Computed values

formula	symmetry	case	method	remark	result	experiment
NaLiH2	P4/mmm	-	r2SCAN+D3(BJ)-ATM	-	volume 10.9 Å³/atom	-
Na3OCl	Pm-3m	S substituting for Cl, 1 in 8	PBEsol	-	net spin moment of the cell 0.999 μB; largest spin moment on one atom 0.129 μB	-
alpha-cristobalite silica	P41212	(100) slab, 10.1 Å film	r²SCAN	doubtful: it includes the strain energy of another functional's geometry	surface energy 2.16 J/m2	SiO2 (amorphous): mean surface energy 0.26 J/m² (296 K, total surface energy (enthalpy), heat of solution)
TiSe2 (titanium diselenide)	-	Sb_{Ti} in a sheet, under +3% of biaxial strain in its plane, 8.33% Sb	GFN1-xTB (tight binding)	-	density of states within about 0.4 eV of the Fermi level 0.965 states/eV per atom	-
InGa3Se2S2	P3m1	As substituting for S (next to 3 In), 1 in 8	PBE+D3(BJ)	-	substitution energy 2.19 eV	-
CaF2	Fm-3m	O substituting for F, 1 in 32	PBEsol	-	substitution energy 4.61 eV	-
K3NaTe2	P-4m2	-	PBE	-	shear modulus (Hill average) 6.12 GPa; Young's modulus (Hill average) 16.10 GPa; highest zone-centre vibration of the computed cell 148.9 cm⁻¹; energy of mixing from K2Te and Na2Te in the Fm-3m structure 26.10 meV/atom; Poisson's ratio (Hill average) 0.315; longitudinal speed of sound in a polycrystal 2.979 km/s	-
CdAl2Te4	I41/amd	Ga_{Cd}, 1 in 4	LDA	doubtful	net spin moment of the cell 0.000 μB; largest spin moment on one atom 0.000 μB	-
Zr2TaC2N	I4/mmm	W_{Zr}, 1 in 10	PBEsol	-	substitution energy 2.14 eV	-
Lu2AlGaO6	Cm	-	PBEsol	doubtful: the cell and its end members may not have kept one structure	energy of mixing from AlGa3O6 and Lu3AlO6 in the Cm structure 10.98 meV/atom	-
WN (tungsten mononitride)	P63mc	(10-10) slab, 7.5 Å film	r²SCAN	-	density of states within about 0.4 eV of the Fermi level 0.517 states/eV per atom	-
SrAl2Si2	P-3m1	(11-20) slab, 8.4 Å film	PBE	-	ionization potential 3.66 eV	-
ZnSiN2 (zinc silicon nitride)	P3m1	-	PBE	-	electron effective mass 0.24 m_e	-
InGaSeTe	R3m	atomically thin sheet, 1 layer	PBE+D3(BJ)	-	cleavage energy 0.33 J/m2	-
In2GaAl2P5	R3m	(11-20) slab, 8.0 Å film	HSE06+D3(BJ)	-	electron affinity 3.81 eV	-
rock-salt PbSe	Fm-3m	neutral Pb interstitial, 32-atom cell, Pb-rich	MACE-MPA-0 (machine-learned potential)	-	formation energy 1.94 eV	-